First-principles data

LaCu4Au (F-43m) by DFT (r2SCAN) → La-5d N(E_F) per eV per La atom 0.71, La-4f N(E_F) per eV per La atom 0.082, Cu-3d N(E_F) per eV per Cu atom 0.12, Au-5d N(E_F) per eV per Au atom 0.039
FeZn (Pmma) by DFT (r2SCAN) → total magnetic moment per atom 0.00 μB per atom
trigonal Ba6RhPtAu (P-31c) by DFT (r2SCAN) → volume 44.4 A^3/atom
hexagonal Zr3Al3Si2 (P-62m) by DFT (r2SCAN) → ratio of absorption cross-section to particle volume for a small sphere suspended in water at wavelengths of 400 to 700 nm 11 μm²/μm³, ratio of absorption cross-section to particle volume for a small sphere suspended in water at wavelengths of 700 to 1350 nm 4.4 μm²/μm³